Simulation summary

cubic gallium arsenide, defect pair of a B-on-Ga substitution and a Ga-site vacancy, charge 0, spin 3/2, about Cs symmetry, nucleus: As with 1 B at 2.16 Å and 3 Ga at 2.49 Å, 3.47 Å from the atom with the most spin by r2SCAN on HSE06 geometries (remark: the ground state is unsure) -> eQV_zz/h at the ⁷⁵As nucleus 37.2 MHz, net spin within the atom's Voronoi cell 0.042 electrons